First-principles data

Formula & Symmetry & Functional & Remark & Result \\
\hline
GaAl$_{4}$P$_{5}$ & #82 & DFT (LDA) & - & reciprocal of the direction-averaged inverse hole effective mass 0.313 m₀ \\
CrGaNbVO$_{8}$ & #8 & HLE17 & doubtful & reciprocal of the direction-averaged inverse hole effective mass 4.679 m₀ \\
Sc$_{2}$CF$_{2}$ & #166 & vdW-DF2 & doubtful & reciprocal of the direction-averaged inverse hole effective mass 1.125 m₀ \\
K$_{2}$BaTa$_{2}$O$_{7}$ & #139 & DFT (LDA) & - & reciprocal of the direction-averaged inverse hole effective mass 1.633 m₀ \\
ScSb$_{3}$Se$_{4}$S$_{2}$ & #6 & HSE06+D3(BJ) & - & reciprocal of the direction-averaged inverse hole effective mass 0.228 m₀; largest normal-mode wavenumber at the simulation cell's Brillouin-zone center 299.3 cm⁻¹ \\
MgGeS3 & R-3 & revTPSS & - & reciprocal of the direction-averaged inverse hole effective mass 0.663 m₀ \\
Cs2Na2TiTe4 & C222 & DFT (PBEsol) & - & reciprocal of the direction-averaged inverse hole effective mass 0.822 m₀ \\
AuVO$_{3}$ & #148 & DFT (PBEsol) & - & reciprocal of the direction-averaged inverse hole effective mass 1.588 m₀; largest normal-mode wavenumber at the simulation cell's Brillouin-zone center 751.2 cm⁻¹ \\
Mg$_{2}$ScNbO$_{6}$ & #146 & WC & - & reciprocal of the direction-averaged inverse hole effective mass 1.954 m₀ \\
SnPbHgO$_{2}$Cl$_{2}$ & #8 & DFT (PBEsol) & - & reciprocal of the direction-averaged inverse hole effective mass 1.151 m₀; Hill shear modulus 13.89 GPa; VRH-averaged elastic modulus E 35.87 GPa; largest normal-mode wavenumber at the simulation cell's Brillouin-zone center 528.9 cm⁻¹; Poisson's ratio (Hill) 0.291; isotropic aggregate V$_{P}$ 2.587 km s⁻¹ \\
Mg$_{4}$S$_{3}$Te & #160 & LDA+U & - & reciprocal of the direction-averaged inverse hole effective mass 0.431 m₀ \\
In$_{4}$PAs$_{3}$ & #121 & DFT (r2SCAN) & - & reciprocal of the direction-averaged inverse hole effective mass 0.060 m₀; Hill shear modulus 30.36 GPa; VRH-averaged elastic modulus E 77.98 GPa; stiffness matrix element C11 86.51 GPa; stiffness matrix element C12 47.02 GPa \\